Computed values

C17H6F4I2N2O (space group #2)
functional: r2SCAN+rVV10
E_form: -0.19 eV atom⁻¹

Ba2IrPdIn4 (space group #38)
functional: r2SCAN
E_form: -0.59 eV atom⁻¹

SrAsO3 (space group #8)
functional: r2SCAN
E_form: -2.20 eV atom⁻¹

Y6FeAl2 (space group #189)
functional: r2SCAN
E_form: -0.17 eV atom⁻¹

PuIr6Si4 (space group P-6m2)
functional: r2SCAN
E_form: -0.85 eV atom⁻¹

CaBi2F8 (space group #139)
functional: r2SCAN
E_form: -2.99 eV atom⁻¹

PbCd6O8 (space group #225)
functional: r2SCAN
E_form: -1.19 eV atom⁻¹

Ca3Pd7Si4 (space group C2/m)
functional: r2SCAN
E_form: -0.79 eV atom⁻¹

Sc3AuN (space group C2/c)
functional: r2SCAN
E_form: -1.33 eV atom⁻¹

KUO3I (space group #11)
functional: r2SCAN
E_form: -2.74 eV atom⁻¹

La4CoAu (space group #15)
functional: r2SCAN
E_form: -0.27 eV atom⁻¹

Ca2MoN3 (space group #2)
functional: r2SCAN
E_form: -1.10 eV atom⁻¹

Ti2GaAl2 (space group #83)
functional: r2SCAN
E_form: -0.48 eV atom⁻¹

La2AuInTe5 (space group #36)
functional: r2SCAN+rVV10
E_form: -1.13 eV atom⁻¹

Hf3Se (space group #82)
functional: r2SCAN
E_form: -0.62 eV atom⁻¹

Sr5PoSe4 (space group #87)
functional: r2SCAN+rVV10
E_form: -2.23 eV atom⁻¹

HfSbAs (space group #129)
functional: r2SCAN
E_form: -0.64 eV atom⁻¹

CaNiCuAs2 (space group #119)
functional: r2SCAN
E_form: -0.64 eV atom⁻¹

YCuMo2O8 (space group P1)
functional: r2SCAN
E_form: -2.32 eV atom⁻¹

KNa2AlP2 (space group Ibam)
functional: r2SCAN+rVV10
E_form: -0.61 eV atom⁻¹

Li3Y2PuTe6 (space group #12)
functional: r2SCAN+rVV10
E_form: -1.46 eV atom⁻¹

FeB-type HfB (space group #62)
functional: r2SCAN
E_form: -0.79 eV atom⁻¹
experimental value: HfB (phase not stated): formation enthalpy -47 kcal/mol (298 K)

La6Rh4Pd (space group I-42m)
functional: r2SCAN
E_form: -0.68 eV atom⁻¹

Mo2SBr2 (space group #63)
functional: r2SCAN+rVV10
E_form: -0.82 eV atom⁻¹